Calculated properties

Ag7Ga in Fmmm | GGA-PBEsol (remark: without LO-TO splitting) | highest Γ-point phonon frequency: 177 cm-1